Calculated properties

Crystal; Symmetry; Case; Theory; Remark; Result
Fe3Ni; R-3m; V_Fe^{0}, cell size N_atoms = 32; r²SCAN; -; "density of states within about 0.4 eV of the Fermi level 0.651 states/eV per atom; spin polarisation near the Fermi level -58.86 %; net spin moment of the cell 70.49 μB; largest spin moment on one atom 3.012 μB"
Ca2PtSi; R3m; V_Ca^{0} (site 1 of 2), cell size N_atoms = 28; HSE06; -; density of states within about 0.4 eV of the Fermi level 0.521 states/eV per atom
WTi8CrC10; C2/m; -; optB88-vdW; -; "density of states within about 0.4 eV of the Fermi level 0.286 states/eV per atom; spin polarisation near the Fermi level 12.60 %; largest spin moment on one atom 1.651 μB"
TaSn2S2Se4; P3m1; Cl substituting for S (next to 3 Ta), 1 in 8; r2SCAN+rVV10; doubtful: the average over energy may be far from the value at the Fermi level itself, and can even change the other way; density of states within about 0.4 eV of the Fermi level 0.198 states/eV per atom
HgPbSn2Te4; Pmmm; -; PBEsol; -; density of states within about 0.4 eV of the Fermi level 0.310 states/eV per atom
CdCuPt2Sc4; C2/m; -; optPBE-vdW; -; density of states within about 0.4 eV of the Fermi level 0.697 states/eV per atom
Cr2N5W3; P-6m2; V_W^{0} (site 1 of 2), cell size N_atoms = 40; r²SCAN; -; density of states within about 0.4 eV of the Fermi level 0.617 states/eV per atom
PtTa2; I4/mcm; -; PBEsol; -; "density of states within about 0.4 eV of the Fermi level 0.743 states/eV per atom; shear modulus (Hill average) 110.2 GPa; Young's modulus (Hill average) 288.6 GPa; elastic constant C11 385.7 GPa; elastic constant C12 220.8 GPa; elastic constant C13 138.2 GPa"
HfInNTi; P-3m1; Zr_Ti, substitution level 1/8; HSE06; -; density of states within about 0.4 eV of the Fermi level 0.331 states/eV per atom
Ge12Pt4Th; Im-3; -; r²SCAN; -; density of states within about 0.4 eV of the Fermi level 0.434 states/eV per atom
MnCo2Ge; Fm-3m; As substituting for Co, 1 in 16; r²SCAN; -; "density of states within about 0.4 eV of the Fermi level 0.372 states/eV per atom; spin polarisation near the Fermi level 35.16 %; net spin moment of the cell 42.14 μB; largest spin moment on one atom 3.362 μB"
Hf4In2N7Sc; C2/m; V_Hf^{0} (site 1 of 2), cell size N_atoms = 28; LDA; -; density of states within about 0.4 eV of the Fermi level 0.177 states/eV per atom
Ge4La3Pt4; Immm; Ge_i^{0}, cell size N_atoms = 33; r²SCAN; -; density of states within about 0.4 eV of the Fermi level 0.536 states/eV per atom
N4Nb2TaV; P-6m2; Cr_V, substitution level 1/4; r²SCAN; -; density of states within about 0.4 eV of the Fermi level 0.155 states/eV per atom
AlLa2Si; Pmc2_1; V_Al^{0}, cell size N_atoms = 32; r²SCAN; -; density of states within about 0.4 eV of the Fermi level 0.879 states/eV per atom
ordered Ta0.25Nb0.75Al3; P2/m; Nb_Al^{0} (site 6 of 6), cell size N_atoms = 32; LDA; -; density of states within about 0.4 eV of the Fermi level 0.264 states/eV per atom
AgBiF5; C2/c; -; HSE06; -; density of states within about 0.4 eV of the Fermi level 0.157 states/eV per atom
ScTeZr; P4/nmm; W_Sc, substitution level 1/8; HISS; -; density of states within about 0.4 eV of the Fermi level 0.500 states/eV per atom
BaPd2PSb; Fmmm; Se substituting for P, 1 in 6; r2SCAN+SOC; -; density of states within about 0.4 eV of the Fermi level 0.393 states/eV per atom
ordered Ga1.5Al0.5NSb; P1; -; r²SCAN; -; density of states within about 0.4 eV of the Fermi level 0.158 states/eV per atom
antiperovskite CCo3Mg; -; In_Mg, 25% In-doped; WC; -; "density of states within about 0.4 eV of the Fermi level 0.914 states/eV per atom; spin polarisation near the Fermi level -19.40 %; net spin moment of the cell 3.281 μB; largest spin moment on one atom 0.310 μB"
Pt2Se8SnTa; Pm; -; rVV10; -; density of states within about 0.4 eV of the Fermi level 0.300 states/eV per atom
Au4BiInSb2; I4/mmm; V_Sb^{0}, cell size N_atoms = 32; r2SCAN+SOC; -; density of states within about 0.4 eV of the Fermi level 0.441 states/eV per atom
ScCoPdZn; F-43m; neutral O interstitial, 32-atom cell; SOGGA11; -; density of states within about 0.4 eV of the Fermi level 0.519 states/eV per atom